r²SCAN-D4//ωB97X-D3(BJ) gives the gas-phase dissociative ionization e⁻ + AlMe(Me-amd) → AlMe⁺ + Me-amd + 2 e⁻ (Me-amd: N,N'-dimethylacetamidinato) (remark: not checked against measurements) a thermochemical threshold at 0 K of 11.09 eV.
PBE0-D3(BJ)//ωB97X-D3(BJ) predicts that the gas-phase dissociative electron attachment e⁻ + Zn(allyl)2 → Zn(allyl)⁻ + allyl (remark: not checked against measurements) has a thermochemical threshold at 0 K of 1.06 eV.
r²SCAN-D4//ωB97X-D3(BJ) predicts that the gas-phase dissociative electron attachment e⁻ + GeEtCl3 → GeCl3⁻ + C2H5 (remark: not checked against measurements) has a thermochemical threshold at 0 K of -0.78 eV.
PBE0-D3(BJ)//ωB97X-D3(BJ) predicts that dissociative ionization of gaseous MnBr(CO)4 by electron impact to give MnBr(CO)3 + CO⁺ + 2 e⁻ (remark: not checked against measurements) has a thermochemical threshold at 0 K of 15.13 eV.